Task: estimate the SevenNet-l3i5 (machine-learned potential) result for Cu₂SnSiF₁₂ [P1̄].
Answer: transverse speed of sound in a polycrystal 1.953 km/s and elastic Debye temperature 276.3 K